With r2SCAN, we obtain for Ti3SeS2 (space group Cm) (uniaxially strained by +1.6% along [100]) (remark: doubtful) a density of states within about 0.2 eV of the Fermi level of 0.158 states/eV per atom.
Calculations on nickel ditelluride (space group P6_3/mmc) with PBE yield a density of states within about 0.2 eV of the Fermi level of 0.511 states/eV per atom.
Calculations on Ni4N (space group P-43m) (-1% biaxial strain in the (001) plane) with PBEsol yield a density of states within about 0.2 eV of the Fermi level of 0.889 states/eV per atom, an energy relative to the unstrained cell of 0.135 meV/atom and a mean in-plane stress, positive in tension of -0.295 GPa.
Calculations on HfZrN2 (space group Pmmn) with PBE yield a density of states within about 0.2 eV of the Fermi level of 0.269 states/eV per atom.
With SCAN, we obtain for nickel monohydride (space group P4_2/mmc) a density of states within about 0.2 eV of the Fermi level of 0.434 states/eV per atom and a mean Fermi velocity of 3.795 10⁵ m/s.
Calculations on CdMnO2 (space group R3m) (on the lattice of CdZnO2) with PBE yield a density of states within about 0.2 eV of the Fermi level of 0.177 states/eV per atom, a mean Fermi velocity of 2.501 10⁵ m/s, a spin polarisation near the Fermi level of 63.95 % and a largest spin moment on one atom of 4.269 μB.
Calculations on LaMnAu2 (space group P4/mmm) with LDA (VWN) yield a density of states within about 0.2 eV of the Fermi level of 0.678 states/eV per atom, a mean Fermi velocity of 4.255 10⁵ m/s, a spin polarisation near the Fermi level of -25.57 % and a largest spin moment on one atom of 3.794 μB.
With PBE, we obtain for AuInB2C2 (space group P-3m1) (at 3 GPa) a density of states within about 0.2 eV of the Fermi level of 0.198 states/eV per atom.
Calculations on HfTiSi4 (space group Amm2) (+1.5% biaxial strain parallel to (001)) with WC yield a density of states within about 0.2 eV of the Fermi level of 0.262 states/eV per atom.
Calculations on IrCuAl2 (space group P4/mmm) with PBEsol yield a density of states within about 0.2 eV of the Fermi level of 0.266 states/eV per atom, a mean Fermi velocity of 7.158 10⁵ m/s, a shear modulus (Hill average) of 82.59 GPa, a Young's modulus (Hill average) of 215.0 GPa, an elastic constant C11 of 266.7 GPa and an elastic constant C12 of 134.5 GPa.
Calculations on Ni2Cu5 (space group C2/m) (-2% biaxial strain parallel to (001)) with PBE yield a density of states within about 0.2 eV of the Fermi level of 0.590 states/eV per atom, an energy relative to the unstrained cell of 7.107 meV/atom and a mean in-plane stress, positive in tension of -4.885 GPa.
Calculations on InS (space group Fm-3m) with r2SCAN yield a density of states within about 0.2 eV of the Fermi level of 0.469 states/eV per atom, a mean Fermi velocity of 7.920 10⁵ m/s, a shear modulus (Hill average) of 11.10 GPa, a Young's modulus (Hill average) of 31.53 GPa, an elastic constant C11 of 72.94 GPa and an elastic constant C12 of 62.77 GPa.